1. CuPt-ordered GaAlAs2 in R3m, (11-20) surface, 10.1 Å film: PBE ionization potential (IP) 5.1 eV
2. YSc2InN4 (1 0 0) in I-4m2, 9.4 Å film: PBE calculated lowest direct bandgap 0.886 eV